{"compound": "the gas-phase dissociative electron attachment e⁻ + 4-CF3C6H4NH2 → C6H6N⁻ (SMILES Nc1cc[c]cc1) + CF3", "system": "parent molecule: 4-(trifluoromethyl)aniline", "method": "r2SCAN-D4//ωB97X-D3(BJ)", "remark": "not checked against measurements", "thermochemical threshold energy at 0 K [eV]": 3.74}
{"compound": "diamond cubic silicon", "system": "substitutional Au complexed with substitutional N (Au(Si)–N(Si)), charge 0, spin 1, about C3v symmetry, nucleus: Si with 3 Si at 2.34 Å and 1 Au at 2.41 Å, 2.41 Å from the atom with the most spin, mean of 3 alike", "method": "DD-PBE0 on HSE06 geometries", "remark": "the ground state is unsure; the isotropic part lacks core polarization", "isotropic ²⁹Si hyperfine coupling a [MHz]": -42.9, "axial ²⁹Si hyperfine coupling b (A∥ = a + 2b) [MHz]": -14.0}